DFT results

[r²SCAN ΔSCF on r²SCAN+rVV10 geometries] Ru(0001) fully covered with fcc-site H, C atom (bonded to 2 H and 2 C; one of 2 alike) of intact adsorbed BuNH2, areal coverage of 0.99 per square nanometer (remark: not checked against measurements): initial-state part of the C 1s shift (relative to C bonded to 2 H and 2 C in gaseous BuNH2, 1.52 and 1.53 Å from its heavy neighbours, after adding the adsorbate-free surface's work function) = 1.14 eV